First-principles data

| compound | space group | system | method | remark | result |
|---|---|---|---|---|---|
| Rb2AgAlCl6 | Fm-3m | - | DD-r²SCANH | - | computed energy band gap 5.60 eV |
| rhombohedral ScCaTeSe | R3m | on the lattice of CaYTeSe | r²SCAN | - | phonon-limited basal-plane resistivity at 300 K 54.12 uOhm cm; phonon resistivity ρph parallel to c at T = 300 K 91.45 uOhm cm; total EPC strength λ 0.469; 300 K electron mean free path 3.507 nm |
| trigonal Zn3HgCd2Se6 | P3m1 | - | GGA-PBEsol | - | G_VRH 19.80 GPa; Young's modulus (Voigt–Reuss–Hill average) 53.20 GPa; C11 81.74 GPa; C12 44.10 GPa; C13 38.97 GPa |
| orthorhombic AlTa3Zr2 | Cmmm | - | HSE | doubtful: the cell and its end members may not have kept one structure | mixing energy relative to Ta5Al and Zr5Al in the Cmmm structure 126.3 meV atom⁻¹ |